Task: estimate the DFT-r2SCAN result for orthorhombic In2AlN3 in Cmc21, #36.
Answer: mean force-constant self-term for In 242 N/m, mean force-constant self-term for Al 325 N/m and mean force-constant self-term for N 262 N/m

Q: What does r2SCAN+rVV10 give for monoclinic SnGeOF2 in C2/m, #12?
A: The mean force-constant self-term for Sn is 158 N/m, the mean force-constant self-term for Ge is 225 N/m, the mean force-constant self-term for O is 202 N/m and the mean force-constant self-term for F is 71 N/m.

Task: estimate the DFT-r2SCAN result for KPtIO6 in P312.
Answer: mean force-constant self-term for K 39 N/m, mean force-constant self-term for Pt 714 N/m, mean force-constant self-term for I 776 N/m and mean force-constant self-term for O 239 N/m

Task: estimate the DFT-r2SCAN result for AuGaS2 in R-3m.
Answer: mean force-constant self-term for Au 117 N/m, mean force-constant self-term for Ga 116 N/m and mean force-constant self-term for S 176 N/m

Q: What does DFT-r2SCAN give for GaAlP2 in R3m?
A: The mean force-constant self-term for Ga is 167 N/m, the mean force-constant self-term for Al is 185 N/m and the mean force-constant self-term for P is 202 N/m.

Task: estimate the r2SCAN+rVV10 result for orthorhombic SrLaAgS3 in Pnma, #62.
Answer: mean force-constant self-term for Ag 75 N/m, mean force-constant self-term for Sr 59 N/m, mean force-constant self-term for La 124 N/m and mean force-constant self-term for S 94 N/m

Task: estimate the DFT-r2SCAN result for ZnCo2S4 in Fd-3m.
Answer: mean force-constant self-term for Zn 114 N/m, mean force-constant self-term for Co 270 N/m and mean force-constant self-term for S 194 N/m

Q: What does r2SCAN+U give for triclinic Ba2SmMoO6 in P-1, #2?
A: The mean force-constant self-term for Ba is 85 N/m, the mean force-constant self-term for Sm is 247 N/m, the mean force-constant self-term for Mo is 454 N/m and the mean force-constant self-term for O is 152 N/m.

Task: estimate the r2SCAN+rVV10 result for Sc2S3-type Lu2Se3.
Answer: mean force-constant self-term for Lu 131 N/m and mean force-constant self-term for Se 109 N/m

Task: estimate the DFT-r2SCAN result for cubic Sr3B2N4 in Pm-3m, #221.
Answer: mean force-constant self-term for Sr 97 N/m, mean force-constant self-term for B 581 N/m and mean force-constant self-term for N 339 N/m

Task: estimate the r2SCAN+U result for monoclinic Mn2Ti3O8 in C2/m, #12.
Answer: mean force-constant self-term for Mn 114 N/m, mean force-constant self-term for Ti 346 N/m and mean force-constant self-term for O 204 N/m

Task: estimate the DFT-r2SCAN result for monoclinic Cu2(PO4)F in C2/c, #15.
Answer: mean force-constant self-term for Cu 179 N/m, mean force-constant self-term for P 963 N/m, mean force-constant self-term for O 345 N/m and mean force-constant self-term for F 104 N/m

Task: estimate the r2SCAN+U result for triclinic SrMgCo(PO4)2 in P-1, #2.
Answer: mean force-constant self-term for Sr 104 N/m, mean force-constant self-term for Mg 153 N/m, mean force-constant self-term for Co 189 N/m, mean force-constant self-term for P 1005 N/m and mean force-constant self-term for O 334 N/m

Q: What does r2SCAN+U give for monoclinic Cr4OF11 in C2, #5?
A: The mean force-constant self-term for Cr is 422 N/m, the mean force-constant self-term for O is 163 N/m and the mean force-constant self-term for F is 154 N/m.

Q: What does r2SCAN+rVV10 give for Fr2Ag2ZrSe4 in C222?
A: The mean force-constant self-term for Fr is 27 N/m, the mean force-constant self-term for Ag is 53 N/m, the mean force-constant self-term for Zr is 261 N/m and the mean force-constant self-term for Se is 104 N/m.

Task: estimate the r2SCAN+U result for YCu3Co4O12 in Im-3.
Answer: mean force-constant self-term for Y 170 N/m, mean force-constant self-term for Cu 397 N/m, mean force-constant self-term for Co 447 N/m and mean force-constant self-term for O 273 N/m